First-principles data

Calculations on O_i point defect near the SiO2-on-Si3N4 interface (host a-SiO2, depth from interface 1: 5.5 Å, bonded neighbors: 2 Si at q = 0, 2 Si at q = -2) with HISS (remark: one site in one model; a metastable level in HSE06; not converged with the cell's size; its depth differs with its charge; the same calculation in HSE06 missed its lab check) yield a transition level above valence band of amorphous Si3N4 (-1/-2) of 2.30 eV.